[MACE-MPA-0 (machine-learned potential)] CsLaS2 [P63/mmc]: mean atomic volume = 33.0 Å3/atom
[LDA] Fe2PbCl6 [P-31m, #162]: DOS near EF (about ±0.2 eV) = 1.305 states/eV per atom, spin polarization P close to the Fermi level = -100 %, largest single-site spin moment (m_max) = 3.363 μB
[WC] AlB2-type titanium diboride: DOS near EF (about ±0.2 eV) = 0.140 states/eV per atom
[rev-vdW-DF2] N [R-3c], +2.4% shear strain between [1-100] and [11-20]: strain energy = 0.078 meV atom⁻¹, shearing stress (τ) = 0.037 GPa